Computed values

atomic H adsorbed on α-cristobalite SiO2(101) with 4.9 OCH3 per nm², coverage 0.61 per nm², reacted: CH4 (with CH3 from the surface, unbound) | ωB97M-V//r2SCAN+rVV10 (remark: not checked against measurements; other products may be lower) | reactive adsorption energy from the gas (negative if exothermic) -1.59 eV